crystal & symmetry & system & functional & result \\
\hline
tetragonal W$_2$N & I4$_1$/amd & In diffusing interstitially & r²SCAN & net Bader charge of the In atom in the transition state 0.27 e; transition-state indium magnetic moment 0 Bohr magnetons; transition-state relaxation volume 31.7 Å^3; shortest In–N separation in the transition-state geometry 2.37 angstrom; shortest In–W separation in the transition-state geometry 2.42 angstrom \\
one In atom on free-standing monolayer 1H-MoS2 with one S vacancy in the upper face, at 6% biaxial tension & - & where it lands from above & r2SCAN+rVV10 & electrons lost by In according to Bader charge analysis 0.49 e; Hirshfeld magnetic moment of In 0.66 Bohr magnetons; total spin magnetic moment 3 Bohr magnetons; r$_{min}$(In–Mo) 3.07 angstrom \\